With PBEsol, we obtain for a sheet of Sn3GeTe2S2Se4 (remark: doubtful: the cell and its end members may not have kept one structure) an enthalpy of mixing from the two-dimensional end members Sn3GeS4Se4 and Sn3GeTe4Se4 of the same structure type of 3.756 meV atom⁻¹.